Simulation summary

| compound | symmetry | theory | result |
|---|---|---|---|
| VCrF6 | R-3 | r2SCAN+U | E_form -3.12 eV/atom |
| As3POS5 | Cm | r2SCAN+D4 | magnetic moment 0.00 μB/atom |